Calculations on BaSrTl4S4 (space group P2/m) with LDA yield a hole effective mass (harmonic mean over directions) of 0.322 mₑ. With r2SCAN+rVV10, we obtain for face-centered cubic krypton an atomic volume of 43 Å³ per atom. Calculations on Pb4CdSeTe4 (space group I4/mmm) with r2SCAN yield a strong-absorption edge at α = 10 × 10⁴ cm⁻¹ of 1.506 eV, a reflectivity R(λ = 589 nm) of 59.16 %, an index of refraction n for 589 nm light of 5.809, a 589 nm extinction coefficient of 3.246, an index of refraction n for 193 nm light of 1.284 and a 193 nm extinction coefficient of 1.339. Calculations on Ru9Al (space group P-6m2) (-1.5% biaxial strain in the (11-20) plane) with r2SCAN yield an atomic volume of 13 Å³ per atom. With PBEsol, we obtain for TiMo3Ge8 (space group Pm) a ΔHf of -0.3 eV/atom. Calculations on NbSbO5 (space group P4/nmm) (at the lattice parameters of NbVO5) with r2SCAN yield a Voigt–Reuss–Hill shear modulus of 37.13 GPa, a Young's modulus (Voigt–Reuss–Hill average) of 101.5 GPa, a single-crystal elastic constant C11 of 191.4 GPa, a single-crystal elastic constant C12 of 125.0 GPa and a single-crystal elastic constant C13 of 103.2 GPa. Calculations on V2NiRu7Si6 (space group Fmm2) ((001)-plane biaxial strain: -2.25%) with MACE-MPA-0 (machine-learned potential) yield an atomic volume of 12 Å³ per atom. With SevenNet-l3i5 (machine-learned potential), we obtain for Zr4As3O (space group Cmmm) a Voigt–Reuss–Hill shear modulus of 36.26 GPa, a Young's modulus (Voigt–Reuss–Hill average) of 99.02 GPa, a Poisson's ratio νH in the Hill approximation of 0.365, a polycrystalline longitudinal elastic wave velocity vl of 5.071 km s⁻¹, a transverse acoustic velocity vT in polycrystalline form of 2.336 km s⁻¹ and a Debye temperature from elastic wave velocities of 294.1 K. With r2SCAN, we obtain for Sc2CrAuC (space group Cmmm) (120° spin-spiral state) a net magnetic moment μ of 0.0 μB per atom. With MS2, we obtain for Mn (space group P63/mmc) (at 10 GPa) a theoretical Eg of 0.0 eV. Experimentally, Mn (β, P4132) at ambient pressure has a band gap of 0 eV (metallic, no gap). Calculations on Yb2O2Se (space group P-3m1) (at 3 GPa) with PBEsol (remark: 4f levels left out) yield a hole effective mass (harmonic mean over directions) of 0.552 mₑ, a Voigt–Reuss–Hill shear modulus of 77.97 GPa, a Young's modulus (Voigt–Reuss–Hill average) of 198.2 GPa, a single-crystal elastic constant C11 of 237.9 GPa and a single-crystal elastic constant C12 of 108.6 GPa. With sX-LDA, we obtain for KTlCa2Br6 (space group R3) (at the lattice parameters of KTlPb2Br6) a strong-absorption edge at α = 10 × 10⁴ cm⁻¹ of 5.109 eV, a reflectivity R(λ = 589 nm) of 8.226 %, an index of refraction n for 589 nm light of 1.804, a 589 nm extinction coefficient of 0.000, an index of refraction n for 193 nm light of 1.941 and a 193 nm extinction coefficient of 1.158.